formula & space group & system & functional & remark & density of states within about 0.4 eV of the Fermi energy [states/eV per atom] \\
\hline
TiNbSi$_4$ & Pmma & Si-site Ga (GaSi) (site 1 of 4), 6.25% Ga doping & RPBE & doubtful: the average over energy may be far from the value at the Fermi level itself, and can even change the other way & 0.329 \\
RhCuAl$_2$ & P4/mmm & Al-site Zn (ZnAl), 1 in every 16 substituted & WC & - & 0.315 \\